Al3GaAs3Sb (Pmm2)
functional: r2SCAN
calculated band gap: 1.26 eV

HfK2Cl2I4 (C2/m)
functional: HSE06
calculated band gap: 3.02 eV

SiO2 (silicon dioxide) (I-42d), +3% axial strain along [110] at fixed cross-section
functional: HISS
calculated band gap: 8.36 eV
observed: unstrained SiO2 (α-quartz, P3121): band gap = 8.9 eV

ZnS (P3m1)
functional: rev-vdW-DF2
calculated band gap: 2.01 eV
observed: ZnS (phase not stated): band gap = 3.6 eV (300 K)

SnSi3 (P3m1), uniaxial [0001] strain of -2%
functional: GW (G0W0 from r²SCAN)
remark: doubtful
calculated band gap: 0.53 eV

MgLa2N2 (Fmmm)
functional: HSE06
calculated band gap: 0.00 eV

Rb2NaAgTiSe4 (C222)
functional: HSE06
calculated band gap: 2.36 eV

K2SeSO5 (P1)
functional: evGW0@r²SCAN
calculated band gap: 7.53 eV